Density: theory against experiment

### Ca5Si2O8(CO3) (P21/c)
| source | value | notes |
|---|---|---|
| lab | 3.014 g/cm³ | spurrite, given as relative density |
| DFT (r2SCAN) | 3.05 g/cm³ | calculated |

### Tl2CrO4 (Pnma)
| source | value | notes |
|---|---|---|
| lab | 6.94 g/cm³ | - |
| lab | 6.91 g/cm³ | - |
| DFT (r2SCAN) | 6.93 g/cm³ | calculated |
| r2SCAN+rVV10 | 7.23 g/cm³ | calculated |

### C-type AlP3O9 (Cc)
| source | value | notes |
|---|---|---|
| lab | 2.9 g/cm³ | monoclinic, single crystal, direct density measurement |
| DFT (r2SCAN) | 2.94 g/cm³ | calculated |
| r2SCAN+rVV10 | 2.99 g/cm³ | calculated |

### wurtzite CuH
| source | value | notes |
|---|---|---|
| lab | 6.38 g/cm³ | 298 K |
| lab | 6.41 g/cm³ | wurtzite |
| lab | 6.39 g/cm³ | wurtzite |
| r2SCAN+rVV10 | 6.89 g/cm³ | calculated |
| DFT (r2SCAN) | 6.81 g/cm³ | calculated |
| DFT (PBEsol) | 6.878 g/cm³ | calculated |
| DFT (PBE) | 6.592 g/cm³ | calculated |